r2SCAN gives trigonal IrLiTe₂ (P-3m1) a cell length a of 4.105 Å, a lattice constant c of 6.036 Å, a crystal density of 8.563 g cm⁻³, an average distance from each atom to its closest neighbor of 2.757 Å, a shortest Li–neighbor distance in the first coordination shell of 2.934 Å and a largest Li–ligand distance in the first coordination shell of 3.018 Å. r2SCAN predicts that rhombohedral ZrLa₂MgO₆ (R-3) has a computed VBM–CBM gap of 4.76 eV. MEAM (force field) predicts that B19 PtTi (under +1.12% shear between [100] and [010]) has a strain energy E_s of 0.517 meV atom⁻¹ and a shear component of the stress tensor of 0.934 GPa. HSE06 predicts that InZrTe (P4/nmm) has a computed VBM–CBM gap of 0.00 eV. r2SCAN predicts that chalcopyrite-type CuPN₂ ((110) biaxial strain, ε = -2.4%) has a low-frequency dielectric constant of 10.2. PBEsol predicts that zinc-blende MgSe (F-43m) (+2% biaxial strain in the (110) plane) has a V/N of 26.7 Å³ per atom. PBEsol predicts that trigonal Pd₂SrRaO₆ (P3m1) has a ΔH_f of -1.49 eV/atom. r2SCAN+SOC gives orthorhombic GaTi₂ (Cmcm) a density of states within about 0.2 eV of the Fermi energy of 0.858 states/eV per atom. PBEsol gives trigonal YLiSe₂ (P3m1) a computed VBM–CBM gap of 1.93 eV. LDA gives CaPdRhP2 (I-4m2) (on the lattice of CaPdNiP2) a density of states within about 0.2 eV of the Fermi energy of 0.464 states/eV per atom. r2SCAN+SOC gives Cu2Ga2SeTe3 (C2) a V/N of 25.9 Å³ per atom. LAK predicts that cubic InB₃N₄ (P-43m) (pressurized to 12 GPa) has a V/N of 7.9 Å³ per atom. PBEsol gives cubic SnRhZrLi (F-43m) ((001) biaxial strain, ε = -2.25%) a computed VBM–CBM gap of 1.35 eV. LDA predicts that BaPtAs2 (P2/m) has a density of states within about 0.2 eV of the Fermi energy of 0.133 states/eV per atom. optPBE-vdW gives rhombohedral Ge₃Si₅ (R3m) (-1.6% strain applied along the [0001] axis) a computed minimum vertical band gap of 0.619 eV. LDA predicts that K2CdSnS4 (I-42m) (+1.5% biaxial strain in the (110) plane, other dimensions held) has a computed VBM–CBM gap of 2.12 eV. Experimentally, unstrained K2CdSnS4 (monoclinic) has a band gap of 2.2 eV.